Computed values

## BaLaSi$_2$ (space group Cmcm, #63), (100) slab, 9.1 Å film
DFT-HSE06 results
electronic density of states near the Fermi level (within about 0.2 eV): 0.568 states/eV per atom

## SrMgRh4 (space group F-43m)
DFT-HSE06 results
E$_{form}$: -0.26 eV atom⁻¹

## Mo$_2$Ru$_3$Co$_3$ (space group P-6m2, #187), neutral v$_{\mathrm{Co}}$, 24-atom cell
DFT-r2SCAN results
electronic density of states near the Fermi level (within about 0.4 eV): 0.926 states/eV per atom

## Hg$_2$ZnTe$_3$ (space group P3m1, #156)
DFT-r2SCAN results
atomic volume: 33.1 A^3/atom

## Os$_4$SiGe$_3$ (space group R3, #146)
DFT-PBEsol results
harmonic mean of the directional hole effective masses: 1.010 m0
Voigt–Reuss–Hill shear modulus: 76.21 GPa
E$_{VRH}$: 204.2 GPa
largest normal-mode wavenumber at the simulation cell's Brillouin-zone center: 452.8 cm⁻¹
median photon energy of the optical transitions: 2.352 eV
enthalpy of mixing ΔH$_{mix}$ from the P213 end members OsGe and OsSi: 8.944 meV per atom

## LaRu2Sb2 (space group I4/mmm), (101) surface, 8.2 Å film
DFT-PBEsol results
electronic density of states near the Fermi level (within about 0.2 eV): 0.986 states/eV per atom

## CuC2N3 (space group Cmcm)
HSE06+D3(BJ) results
calculated largest eigenvalue gap in the neighborhood of the Fermi level: 3.755 eV
calculated energy gap between occupied and unoccupied states: 3.755 eV

## RbGeF$_2$Cl (space group P2$_1$/m, #11), (010) slab, 15.0 Å film
optB88-vdW results
CBM depth below vacuum: 2.37 eV

## NaMnSi2O6 (space group C2/c), (110) surface, 12.6 Å film
DFT-HSE06 results
CBM depth below vacuum: 4.69 eV

## CaLaAgSi3 (space group Fmmm), neutral La vacancy, 24-atom cell
DFT-PBEsol results
electronic density of states near the Fermi level (within about 0.4 eV): 0.322 states/eV per atom

## Sr2SnSb2 (space group P4/mbm)
r²SCAN+SOC results
E$_{form}$: -0.82 eV atom⁻¹

## InAlTe2S (space group Cm)
MACE-MPA-0+D3(BJ) (machine-learned potential) results
Voigt–Reuss–Hill shear modulus: 12.63 GPa
E$_{VRH}$: 32.44 GPa
largest normal-mode wavenumber at the simulation cell's Brillouin-zone center: 406.5 cm⁻¹
enthalpy of mixing ΔH$_{mix}$ from the Cmc21 end members InAlS$_3$ and InAlTe$_3$: 41.95 meV per atom
VRH Poisson's ratio: 0.284

## Pt$_6$Ag$_5$ (space group C2/m, #12)
EAM (force field) results
atomic volume: 15.4 A^3/atom

## Cd$_6$Se$_5$Te (space group P31m, #157), (10-10) slab, 6.5 Å film
PET-OMAD-S (machine-learned potential) results
surface formation energy: 0.31 J m-2

## Ag$_2$Ga$_2$STe$_3$ (space group C2, #5), Sb$_{\mathrm{Te}}$ (site 1 of 2), 1 in 12
DFT-PBEsol results
substitution energy E$_{sub}$: 1.02 eV

## Pb$_3$O$_4$ (space group Pbam, #55), Tl$_{\mathrm{Pb}}$ (site 1 of 2), 16.7% Tl
r²SCAN+rVV10 results
calculated largest eigenvalue gap in the neighborhood of the Fermi level: 0.949 eV
calculated energy gap between occupied and unoccupied states: 0.000 eV
experiment: undoped Pb3O4 (red lead, P42/mbc): band gap = 2.14 eV